DFT results

r2SCAN predicts that interstitial Ru in gallium(III) nitride (μ_tot(q = +1) = 1 μB, μ_tot(q = 0) = 0 μB, q = 0 in a metastable atomic configuration) (remark: one charge is never the lowest (negative U); one charge would lose its carrier to a band) has a configuration coordinate displacement ΔQ for the +1/0 transition of 6.90 amu^½ Å and a ΔR_max between charge states +1 and 0 of 0.47 Å. HSE06 gives a monovacancy in germanium (μ_tot(q = -1) = 1 μB, μ_tot(q = -2) = 2 μB, q = -1 in a metastable atomic configuration) (remark: the spin is unsure; less sure for a partly filled level; depends on the cell's size) a configuration coordinate displacement ΔQ for the -1/-2 transition of 1.10 amu^½ Å and a ΔR_max between charge states -1 and -2 of 0.04 Å.